Computed values

TiNb3C2As2 (space group P3m1), (11-20) surface, 8.2 Å film | BEEF-vdW (remark: doubtful: it includes the strain energy of another functional's geometry) | E_surf 2.32 J/m2
SrGeSe3(001) slab (space group No. 12), 9.4 Å thick | PET-MAD-S 1.6 (machine-learned potential) | E_surf 0.20 J/m2